Simulation summary

- diamond (C), substitutional nitrogen dopant (NC), net spin 0 μB at charge +1 and 1 μB at charge 0: r2SCAN (remark: such energies were too low in their lab check) vertical emission energy for recombination of a conduction band electron with the defect in charge state +1 0.44 eV, vertical excitation energy from the defect level to the CBM, initial charge state 0 2.78 eV, vertical transition energy for radiative hole capture, initial charge state 0 1.58 eV, vertical photoionization energy for hole emission from charge state +1 3.91 eV
- rhombohedral perovskite LaAlO3, aluminum vacancy (VAl), net spin 2 μB at charge +1 and 1 μB at charge 0, in a metastable form at charge 0: HSE06 (remark: the same atoms are lower as another defect; such energies were too low in their lab check) vertical emission energy for recombination of a conduction band electron with the defect in charge state +1 3.16 eV, vertical photoionization energy for hole emission from charge state +1 2.30 eV
- diamond cubic Si (Fd-3m), Pt on Si's site next to Te on Si's site, net spin 0 μB at charge +2 and 1 μB at charge +1: DD-r²SCAN (remark: such values missed their lab check) vertical emission energy for recombination of a conduction band electron with the defect in charge state +2 0.79 eV, vertical excitation energy from the defect level to the CBM, initial charge state +1 1.05 eV, vertical transition energy for radiative hole capture, initial charge state +1 0.10 eV, vertical photoionization energy for hole emission from charge state +2 0.36 eV
- wurtzite GaN, iron at an interstitial site (Fe_i), net spin 4 μB at charge +2 and 3 μB at charge +1: DD-r²SCAN (remark: such values missed their lab check) vertical emission energy for recombination of a conduction band electron with the defect in charge state +2 0.95 eV, vertical excitation energy from the defect level to the CBM, initial charge state +1 2.31 eV, vertical transition energy for radiative hole capture, initial charge state +1 1.38 eV, vertical photoionization energy for hole emission from charge state +2 2.74 eV
- α-quartz SiO2, germanium–boron complex (GeSi–BSi), net spin 1 μB at charge 0 and 0 μB at charge -1: r2SCAN (remark: such energies were too low in their lab check) vertical emission energy for recombination of a conduction band electron with the defect in charge state 0 3.37 eV, vertical photoionization energy for hole emission from charge state 0 3.23 eV
- monoclinic InGaZnO4 (P2/m), fluorine–magnesium complex (F_i–Mg_Zn), with its cations ordered, net spin 2 μB at charge +1 and 1 μB at charge 0, in a metastable form at charge 0: HISS (remark: the same atoms are lower as another defect; the spin is unsure; such values missed their lab check) vertical emission energy for recombination of a conduction band electron with the defect in charge state +1 1.68 eV, vertical photoionization energy for hole emission from charge state +1 2.36 eV
- cubic BN (F-43m), manganese on the boron site (MnB), net spin 2 μB at charge +2 and 1 μB at charge +1: DD-r²SCAN (remark: such values missed their lab check) vertical emission energy for recombination of a conduction band electron with the defect in charge state +2 5.53 eV, vertical excitation energy from the defect level to the CBM, initial charge state +1 6.24 eV, vertical transition energy for radiative hole capture, initial charge state +1 0.43 eV, vertical photoionization energy for hole emission from charge state +2 1.15 eV
- monoclinic HfO2 (P21/c), lithium–titanium complex (Li_i–Ti_Hf), net spin 1 μB at charge 0 and 2 μB at charge -1: DD-r²SCAN (remark: such values missed their lab check) vertical emission energy for recombination of a conduction band electron with the defect in charge state 0 0.37 eV, vertical excitation energy from the defect level to the CBM, initial charge state -1 2.30 eV
- monoclinic Ga2O3, vacancy–magnesium complex (VGa–MgGa), on the Ga site with 4 O neighbours at a mean 1.84 Å and the Ga site with 4 O neighbours at a mean 1.84 Å, net spin 2 μB at charge +2 and 1 μB at charge +1: HISS (remark: the same atoms are lower as another defect; such values missed their lab check) vertical emission energy for recombination of a conduction band electron with the defect in charge state +2 2.61 eV
- diamond-cubic Ge (Fd-3m), tin–nitrogen complex (SnGe–NGe), net spin 1 μB at charge 0 and 0 μB at charge -1: DD-r²SCAN (remark: such values missed their lab check) vertical emission energy for recombination of a conduction band electron with the defect in charge state 0 0.17 eV, vertical photoionization energy for hole emission from charge state 0 0.54 eV
- 4H-SiC (P63mc), Mg on Si's site next to interstitial C, on the quasi-cubic site of Si, net spin 0 μB at charge 0 and 1 μB at charge -1: HSE06 (remark: such energies were too low in their lab check) vertical emission energy for recombination of a conduction band electron with the defect in charge state 0 0.53 eV, vertical excitation energy from the defect level to the CBM, initial charge state -1 2.00 eV, vertical transition energy for radiative hole capture, initial charge state -1 1.14 eV, vertical photoionization energy for hole emission from charge state 0 2.61 eV
- wurtzite AlN (P63mc), Co on Al's site, net spin 4 μB at charge 0 and 3 μB at charge -1: DD-r²SCAN (remark: such values missed their lab check) vertical emission energy for recombination of a conduction band electron with the defect in charge state 0 3.44 eV, vertical excitation energy from the defect level to the CBM, initial charge state -1 4.85 eV, vertical transition energy for radiative hole capture, initial charge state -1 1.80 eV, vertical photoionization energy for hole emission from charge state 0 3.20 eV